According to r2SCAN+rVV10, a neutral Pd vacancy defect in SrPdF6 [R-3, No. 148] (32-site supercell, all Δμ = 0 relative to the elemental phases) has a defect formation energy of 10.24 eV.
At the rVV10 level, a freestanding sheet of CaSb2F12 [P-1, No. 2] (1 layer thick) shows a theoretical band gap of 4.69 eV.
At the r²SCAN level, FePt2Ga [I4/mmm] shows an elastic constant C12 of 204.4 GPa, an elastic constant C13 of 154.8 GPa, an elastic constant C33 of 301.1 GPa, an elastic constant C44 of 68.96 GPa, a largest spin moment on one atom of 3.262 μB and a Poisson's ratio (Hill average) of 0.350.
At the r²SCAN level, a neutral Se vacancy defect (site 3 of 3) in a sheet of ordered ZrSe1.5Te0.5 (periodic cell with 24 atoms) shows a height between the outermost atoms of 3.569 Å, a mean outward shift of the defect site's first shell of neighbours of 0.394 Å and a largest shift of a host atom of 0.409 Å.
At the mBEEF level, N on the Se site in a sheet of SbSeCl (1 out of 10) (remark: doubtful: it includes the strain energy of another functional's geometry) shows a substitution energy of 2.04 eV.
At the HSE level, Ti3VC2Sb2(11-20) [P3m1, No. 156] (film thickness 4.8 Å) shows a work function of 4.13 eV.
According to HSE06+D3(BJ), TaMo3ReS10 [Cm, No. 8] has a theoretical band gap of 0.54 eV.
According to PET-OMat-S (machine-learned potential), In on the Sb site (next to 3 Cr and 3 Fe) in CrFe3Sb4 [P-3m1, No. 164] (1 out of 16) has a substitution energy of 0.88 eV.